Crystal	Space group	System	Theory	Remark	Result
gas-phase reaction SeH(iBu) → SeH + iBu	-	-	ωB97M-V//PBE0-D3(BJ)	-	bond dissociation energy at 298 K (as an enthalpy) 259.9 kJ/mol; ΔG (298 K, 1 bar) 213 kJ/mol; ΔG (500 K, 1 bar) 181 kJ/mol; ΔG (700 K, 1 bar) 148 kJ/mol
amorphous InGaZnO4 (cooled at 3 K/ps)	-	O atom (bonded to 3 In; 1.70 Å from the defect) at interstitial H (charge +1; as a hydroxyl; nearest metals Ga at 2.3 Å, In at 2.5 Å, In at 2.8 Å, In at 3.1 Å and Zn at 3.2 Å)	LAK on r2SCAN geometries	such values missed their lab check; a learned potential made the glass	¹⁷O quadrupolar coupling constant C_Q -3.89 MHz
amorphous SiO₂ with 4.1 OH/nm²	-	reaction O-H* + O-SiH2(NHtBu)* → (O)2SiH2* + tBuNH2 (later ligand exchange; following O-H* + SiH2(NHtBu)2 → O-SiH2(NHtBu)* + tBuNH2; the grafted Si is bonded to one O of the surface), lateral cell area of 1.45 nm²	r2SCAN+rVV10	one patch of a glass that a learned potential made	d(H–N) at the TS (bond formed) 1.07 Å; d(Si–O) at the TS (bond formed) 2.49 Å; TS bond length of the O–H bond that is cleaved 1.62 Å; TS bond length of the Si–N bond that is cleaved 1.85 Å; lower bound on the imaginary frequency of the transition state 116 1/cm
amorphous Si₃N₄ substrate covered with NH₂ at 4.3 per nm² and NH at 4.3 per nm²	-	etch step (*N)3SiF + HF(g) → (*N)2SiF2 + *NH (HF breaking the Si-N back bond), Si site with initial bond lengths Si-F 1.60 Å and Si-N 1.73, 1.76, 1.78 Å, breaking the 1.78 Å bond, 1.16 nm² cell	r2SCAN+rVV10	not checked against measurements; one patch of a glass that a learned potential made; one site of one small amorphous model; the surface is metastable, as it has a lower form	adsorption energy E_ads before reaction (negative = exothermic) -0.80 eV
NH₃* → NH₂* + H* on Mo(110) precovered with 5.3 Cl/nm²	-	lateral cell area: 1.12 nm²	RPBE//rev-vdW-DF2	the layer rearranges into a higher form than its reference, and a lower one may exist	activation energy from the adsorbed reactant 1.09 eV; reverse reaction barrier with respect to separately adsorbed products 1.51 eV; TS energy shift, covered minus clean surface, gas-referenced 0.51 eV
Σ9 (114)[1-10] symmetric tilt grain boundary in diamond-cubic Si	-	-	HSE06	not checked against measurements; a lower structure may exist; may depend on the cell's size	grain boundary energy 0.426 J m-2
the reaction AlHI* → AlH* + I* on Al/Rh-terminated RhAl(110)	-	-	rev-vdW-DF2	this method missed its lab check; a bond is so stretched that an adsorbate may be little more than its pieces	activation energy from the adsorbed reactant 0.50 eV
reaction of NH₃ with SiF₃–OSi(OH)₃ (model compound for SiO₂) that cleaves the Si–O linkage in aqueous solution	-	with 3 extra explicit water molecules and 1 M etchant, via an associative route	ωB97M-V/C-PCM//B3LYP-D4	this method missed its lab check	G_rel of the 4th intermediate (adduct, 25 °C, separated reactants as reference) 11.9 kJ/mol; G_rel of the 5th TS (Si-O bond scission, T = 25 °C, referenced to separated reactants) 22.8 kJ/mol; product-complex free energy at 25 °C, referenced to the free reactants 4.7 kJ/mol
wurtzite CoO(0001) with 5.7 bridging OH per nm² (a model of cobalt's native oxide)	-	reaction MoF6 → MoF5* + F*, 1.40 nm² cell	HSE06-D3(BJ)//r2SCAN+rVV10	r2SCAN+rVV10 missed its lab check on barriers; a higher saddle may lie on the way; a lower path may exist; includes a rearrangement of the surface; other bonds change too; the saddle may be that of another motion	activation barrier relative to the adsorbed state 0.39 eV
Al	No. 225	free-standing 1.15 nm thick (111) film, 5 atomic layers thick, top surface covered by an ordered hydrogen overlayer at 7.3 atoms nm⁻²	r2SCAN	the adsorbed layer is unstable against desorbing as molecules	density of states at the Fermi energy per conductor atom 0.404 states/(eV atom)
reaction of adsorbed NH₃ with adsorbed Cl to form adsorbed NH₂ and adsorbed HCl on the Si-terminated (101̄2) facet of TaSi₂	-	-	harmonic transition-state theory on r2SCAN+rVV10//rev-vdW-DF2	the same calculation in rev-vdW-DF2 missed its lab check on barriers	log₁₀(k1/s⁻¹), forward step, per site with θ = 1 for each adsorbed reactant, T = 200 °C 0.0; log₁₀(k1/s⁻¹), forward step, per site with θ = 1 for each adsorbed reactant, T = 300 °C 2.4; log₁₀(k1/s⁻¹), forward step, per site with θ = 1 for each adsorbed reactant, T = 400 °C 4.0; log10(k_rev/s⁻¹) at 300 °C, per site at unit coverages 7.4
SiH₂Cl₂/CoSi(100) adsorption system (Co/Si-terminated, 20.5 Co/nm² preadsorbed)	-	lateral cell area: 1.17 nm²	rev-vdW-DF2	this method missed its lab check on clean surfaces; it may split as it lands	adsorption energy E_ads (negative = bound) -0.67 eV